Calculated properties

Crystal	Space group	System	Method	Density of states within about 0.4 eV of the Fermi level [states/eV per atom]
ordered In0.625Ga0.375Te	P3m1, no. 156	constrained to the In5Ga3Se8 lattice	DFT-PBEsol	0.060